Simulation summary

With PBEsol ΔSCF on r2SCAN+rVV10 geometries, we obtain for an N atom (in a molecule with no bond to the surface; bonded to 2 C and Hf; one of 3 alike) of intact adsorbed HfCp(NMe2)3 on OH/H-terminated Si(100)-(2×1) (one of each per dimer, all OH on the same side of the dimer row) (coverage = 0.85/nm2) (remark: not checked against measurements; the surface is metastable, as it has a lower form) a core-level shift of N 1s, referenced to N bonded to 2 C and Hf in isolated HfCp(NMe2)3, mean of 3 such atoms of 0.03 eV.
With r2SCAN ΔSCF, we obtain for an N atom (bonded to 5 Ta at 2.10 to 2.20 Å; 3.0 Å from the defect's centre; in the electrode's outer plane) at C on O's site (2.1 Å into the amorphous Al2O3 from the electrode's outer plane) in a stack of amorphous Al2O3 between TaN(001) electrodes with 4.8 more O per nm² (remark: atoms' shifts narrowly missed their lab check; one small model of the interface; the stack has a lower, rebuilt form) a XPS binding-energy shift of N 1s from the same atom's defect-free value of -0.45 eV.
Calculations on an N atom (bonded to 2 C and Ta, and to Zn of the surface) of intact adsorbed Ta(NMe2)5 on clean surface of InGaZnO₄ in the amorphous phase (coverage = 0.86/nm2) with PBEsol ΔSCF on r2SCAN+rVV10 geometries (remark: not checked against measurements; one small patch, and a learned potential made the glass; partly dissociated, with a bond stretched by over 18%; at best metastable, as a reacted form is lower; a bond of the surface opens) yield a nitrogen 1s core-level binding-energy shift relative to N bonded to 2 C and Ta in gaseous Ta[N(CH3)2]5, mean of 5 atoms of this kind of 0.76 eV.
Calculations on a N substitutional on S paired with a W substitutional on Mo (NS–WMo) in 2H-MoS₂ (space group P6₃/mmc) (2H polytype, at the measured lattice, charge -1, atom: N with 1 W at 2.01 Å and 2 Mo at 2.03 Å, part of the defect) with HSE06 ΔSCF on r2SCAN geometries (remark: such values missed their lab check) yield a N 1s core-level shift with respect to N_S in the -1 charge state of 0.00 eV.
Calculations on an N atom (in C2H6N; bonded to 2 C, and to 2 Ta of the surface) of the adsorbed product of the step Hf(NMe2)4 → Hf(NMe2)3* + NMe2* on adsorbate-free Ta (110) facet (coverage = 0.81/nm2) with PBEsol ΔSCF on r2SCAN+rVV10 geometries (remark: not checked against measurements; the product may have lower forms) yield a work-function-corrected N 1s BE shift (adsorbate-free surface Φ added) relative to N bonded to 2 C and Hf in gas-phase TDMAHf of 0.50 eV.
Calculations on an N atom (bonded to 1 Si at 1.79 Å and 3 Ga at 1.98 to 2.03 Å; bonded to the added Si; 1.5 Å into the GaN from the interface at the Ga face (0001) of GaN) at a Ga dangling bond (backed by three N) with Si in place of the Ga (charge +1; spin moment 1 μB; 1.0 Å into the GaN from the interface at the Ga face (0001) of GaN) in a stack of GaN(0001)–Al₂SiO₅ interface structure with HSE06 ΔSCF (remark: atoms' shifts narrowly missed their lab check; one small model of the interface; the mean of any spin-split line) yield a XPS binding-energy shift of N 1s from the same atom's defect-free value of 1.15 eV.
With r2SCAN ΔSCF on r2SCAN+rVV10 geometries, we obtain for an N atom (in C6H18N3Sn; bonded to 2 C and Sn, and to Al of the surface; one of 2 alike) of reacted Sn(NMe2)4 (split into C6H18N3Sn (on Al) and C2H6N (on Al)) on adsorbate-free Al (111) facet (coverage = 0.91/nm2) (remark: not checked against measurements; other products may be lower) a vacuum-referenced N 1s binding-energy shift (using the adsorbate-free surface work function) relative to N bonded to 2 C and Sn in gaseous Sn(NMe2)4 of -1.24 eV, a ΔEB(N 1s), initial-state part (vs. N bound to 2 C and Sn in gas-phase Sn(NMe2)4, adsorbate-free surface WF added) of 0.91 eV and a final-state (screening) part of the N 1s shift (relative to N bonded to 2 C and Sn in gaseous Sn(NMe2)4, after adding the adsorbate-free surface's work function) of -2.15 eV.
With PBEsol ΔSCF on r2SCAN+rVV10 geometries, we obtain for an N atom (in NH3, which has no bond to the surface; bonded to 3 H; accepting an H bond from N, donating an H bond to N) of reacted NH2 (turned into NH3 (with H from the slab, with no bond to the surface)) on NH/TiN(111) (1 ML, bulk-continuation N sites) (coverage = 1.08/nm2) (remark: not checked against measurements; an idealized termination; other products may be lower; a charge-transfer final state, so the main line may lie higher) a N 1s BE shift from N with 3 bonded H neighbors in NH₃ vapor (WF of the adsorbate-free surface added) of -3.28 eV.
Calculations on N on O's site next to Zn on Cu's site in Cu2O (space group Pn-3m) (charge 0, atom: N with 3 Cu at 1.82 Å and 1 Zn at 1.83 Å, part of the defect) with r2SCAN ΔSCF (remark: such values missed their lab check) yield a N 1s core-level shift with respect to N_O in the -1 charge state of 0.92 eV, a N 1s initial-state CLS vs. N_O (q = -1) of 0.88 eV and a final-state contribution to the N 1s core-level shift relative to N on the O site in charge state -1 of 0.04 eV.
Calculations on an N atom (bonded to 2 C and Zr) of intact adsorbed ZrCp(NMe2)3 on clean (0001)-oriented α-Al₂O₃ surface (coverage = 0.73/nm2) with r2SCAN ΔSCF on r2SCAN+rVV10 geometries (remark: not checked against measurements; partly dissociated, with a bond stretched by over 18%; at best metastable, as a reacted form is lower) yield a N 1s core-level binding-energy shift relative to N bonded to 2 C and Zr in gaseous ZrCp(NMe2)3, averaged over 3 such atoms of 0.07 eV, an initial-state part of the N 1s shift (relative to N bonded to 2 C and Zr in gaseous ZrCp(NMe2)3, a mean over 3 such atoms) of 0.94 eV and a final-state (screening) part of the N 1s shift (relative to N bonded to 2 C and Zr in gaseous ZrCp(NMe2)3, a mean over 3 such atoms) of -0.87 eV.
With RPBE ΔSCF on r2SCAN+rVV10 geometries, we obtain for an N atom (bonded to 2 C and Zr; N-C 1.37 to 1.45 Å, N-Zr 2.15 Å; one of 2 alike) of intact adsorbed ZrCp(NMe2)3 on Ir(111) surface with a 1/4 ML (2×2) oxygen overlayer in fcc hollow sites (coverage = 0.98/nm2) (remark: not checked against measurements) a core-level N 1s binding-energy shift (relative to N bonded to 2 C and Zr in gaseous ZrCp(NMe2)3, a mean over 3 such atoms, after adding the adsorbate-free surface's work function) of 0.15 eV.
With PBEsol ΔSCF on HSE06 geometries, we obtain for an N atom (bonded to 2 Si at 1.74 to 1.75 Å and 1 Al at 1.90 Å; 0.0 Å from the defect's centre; 1.1 Å into the amorphous Si3N4 from the interface at the metal face (0001) of Al0.25Ga0.75N) at an N dangling bond (backed by two Si and one Al) (charge -1; 1.1 Å into the amorphous Si3N4 from the interface at the metal face (0001) of Al0.25Ga0.75N) in a stack of Si₃N₄ on polar Al₀.₂₅Ga₀.₇₅N surfaces (remark: atoms' shifts narrowly missed their lab check; one small model of the interface) a XPS binding-energy shift of N 1s from the same atom's defect-free value of -2.44 eV, a N 1s ΔBE, initial-state part (with defect minus without, same atom) of -2.19 eV and a final-state contribution to the N 1s core-level shift relative to the same atom without the defect of -0.25 eV.